crystal; system; method; remark; result
slab model of the monoclinic HfO₂ (110) surface (P21/c, free-standing, 8 cation layers); with 2 H2O taken up on each face per 38 Å² cell; r2SCAN+rVV10; not checked against measurements; "effective coordination number (ECN) in cation layer 1 from the surface, top and bottom averaged 6.4; effective coordination number (ECN) in cation layer 2 from the surface, top and bottom averaged 6.9; effective coordination number (ECN) in cation layer 3 from the surface, top and bottom averaged 6.7; effective coordination number (ECN) in cation layer 4 from the surface, top and bottom averaged 6.75"
a free-standing (011) film of 8 cation layers cut from polar orthorhombic (Pca21) Hf0.5Zr0.5O2; polar axis c, Hf and Zr in alternate planes, in-plane lattice relaxed, with areas as cut, bare, faces named by its polarization as cut; r2SCAN+rVV10; "not checked against measurements; the film left that phase as it relaxed, and what it became depends on the search"; "cation layer 1 effective coordination number (layers numbered from the +P face) 5.9; cation layer 2 effective coordination number (layers numbered from the +P face) 6.7; cation layer 3 effective coordination number (layers numbered from the +P face) 6.6; cation layer 4 effective coordination number (layers numbered from the +P face) 6.6; cation layer 5 effective coordination number (layers numbered from the +P face) 6.6; cation layer 6 effective coordination number (layers numbered from the +P face) 6.6"
polar o-phase (Pca21) ZrO₂ (101) film with 8 layers of metal ions and vacuum on both sides; polar axis c, 1×2 cell, with 1 × (F⁻ added on the positive face and O replaced by F on the negative face) per 74 Å² cell; r2SCAN+rVV10; not checked against measurements; "cation layer 1 effective coordination number (layers numbered from the +P face) 5.6; cation layer 2 effective coordination number (layers numbered from the +P face) 6.4; cation layer 3 effective coordination number (layers numbered from the +P face) 6.5; cation layer 4 effective coordination number (layers numbered from the +P face) 6.6; cation layer 5 effective coordination number (layers numbered from the +P face) 6.6; cation layer 6 effective coordination number (layers numbered from the +P face) 6.7"